Simulation summary

Formula & Space group & Case & Method & Remark & Result \\
\hline
adsorbate-free β-Si3N4(0001) & - & Cl atom (bonded to Si of the surface) of the adsorbed product of the step HfCl4 → HfCl3* + Cl*, surface concentration Γ = 0.67 nm⁻² & PBEsol ΔSCF on r2SCAN+rVV10 geometries & not checked against measurements; the surface is metastable, as it has a lower form; the product may have lower forms & Cl 2p3/2 binding energy minus that of Cl bonded to Hf in gaseous HfCl4 -1.79 eV \\
bare amorphous InGaZnO4 & - & C atom (in C2H5S; bonded to 3 H and C) of reacted EtSH (split into C2H5S (on Zn) and H (on O)), coverage 0.86 per nm² & PBEsol ΔSCF on r2SCAN+rVV10 geometries & its lab check passed, but had no case like this; one small patch, and a learned potential made the glass; other products may be lower & C 1s XPS peak position on a binding-energy scale zeroed at the adsorbate-free surface's vacuum level and calibrated with one measured line 290.66 eV \\
clean, 2×1-reconstructed (001) face of silicon & - & band of the umbrella of SiH3 bonded to Ge (one mode per cell) at the reacting site after the step SiH4(g) → SiH3* + H* (at neighbouring atoms of two dimers in one row (bare Ge and bare Ge)), cell covering 2.4 square nanometres & DFT-PBEsol & not checked against measurements; the product may have lower forms & IR band intensity per simulation cell (electric field along the surface normal) 130 km/mol \\
densified amorphous SiO2 network & - & one CO molecule, in the ring of 7 Si and 7 O atoms forming one cell's bottleneck, centred 1.92 Å from the nearest atom of the undisturbed network, closest approach 2.35 Å (O to O) & rev-vdW-DF2 on r2SCAN+rVV10 geometries & not checked against measurements; the glass is a bond-switching model & E_TS − E_gas for permeation (TS: highest point of the easiest path through the glass, gas: free-gas reference state) 2.42 eV; migration barrier from the lowest-energy site to the highest saddle point on the most favorable path through the glass 2.05 eV \\
electron-impact ion-pair formation from gas-phase ZrF3(OH) yielding ZrF3⁺ and OH⁻ & - & - & PBE0-D3(BJ)//ωB97X-D3(BJ) & not checked against measurements & thermodynamic threshold energy at 0 K 11.73 eV \\
HfO2 (amorphous, 6.7 surface OH per nm²) & - & C atom (in C5HF6O2; bonded to H and 2 C) of reacted hexafluoroacetylacetone (enol) (split into C5HF6O2 (on Hf) and H (on O)), surface concentration Γ = 0.84 nm⁻² & HSE06 ΔSCF on r2SCAN+rVV10 geometries & its lab check passed, but had no case like this; one small patch, and a learned potential made the glass; other products may be lower & C 1s XPS peak position on a binding-energy scale zeroed at the adsorbate-free surface's vacuum level and calibrated with one measured line 289.39 eV \\
scandium trialuminide (Al3Sc) & Pm-3m, No. 221 & ordered fcc (L1_2), tensile axis ∥ [111], σ_ij = 0 except for the axial component & DFT-r2SCAN & - & energy relative to the unstrained structure at 1% tensile strain 1.0 meV/atom; energy relative to the unstrained structure at 2.5% tensile strain 6.2 meV/atom; energy relative to the unstrained structure at 5% tensile strain 23.0 meV/atom; energy relative to the unstrained structure at 7.5% tensile strain 48.0 meV/atom; energy relative to the unstrained structure at 10% tensile strain 79.5 meV/atom; energy relative to the unstrained structure at 12.5% tensile strain 116.2 meV/atom \\
alpha-quartz GeO2 & P3121 & vacancy of O, charge +1, spin 1/2, about C1 symmetry, nucleus: Ge with 4 O at 1.74 to 1.75 Å, 3.18 Å from the atom with the most spin & PBEsol on HSE06 geometries & this charge is never the stable one & nuclear quadrupole coupling constant C_Q of ⁷³Ge 7.17 MHz; net unpaired spin inside the atomic Voronoi polyhedron 0.015 electrons \\
Al–Cl bond cleavage AlCl* → Al* + Cl* on the Al/Ir-terminated (110) face of IrAl & - & - & harmonic transition-state theory on r2SCAN+rVV10//rev-vdW-DF2 & the same calculation in rev-vdW-DF2 missed its lab check on barriers & log10 of the forward rate constant in s⁻¹ at 200 °C -1.2; log10 of the forward rate constant in s⁻¹ at 300 °C 1.2; log10 of the forward rate constant in s⁻¹ at 400 °C 2.8; log10(k_rev/s⁻¹) at 300 °C, per site at unit coverages 11.3; log10 of the reaction probability per incident gas molecule at 300 °C 0.0 \\
yttrium aluminum garnet (Y3Al5O12) & - & substitutional arsenic on the yttrium site (AsY) & DFT-r2SCAN & - & number of unpaired electrons in the +2 charge state 0.0; number of unpaired electrons in the +1 charge state 1; number of unpaired electrons in the 0 charge state 0.0; μ_As in the PAW sphere at defect charge state q = +1 0.23 Bohr magnetons \\
Ru & P63/mmc & N trapped at a vacancy, N next to 3 Ru, including the vacancy's formation, N taken from NH3 with release of H2 & PBEsol on rescaled r2SCAN geometries & not checked against measurements & solution energy E_sol excluding zero-point energy 4.57 eV; zero-point-corrected dissolution energy (zero-point term from r²SCAN) 4.15 eV \\
amorphous indium-zinc oxide (5:1 In:Zn) & - & O atom (bonded to 3 In and 1 Zn at 2.03 to 2.18 Å), defect-free, melt-quenched sample 2 & DFT-r2SCAN & such values missed their lab check; a learned potential made the glass & electric quadrupole coupling constant C_Q of the O-17 nucleus -1.43 MHz; quadrupole asymmetry parameter η 0.44 \\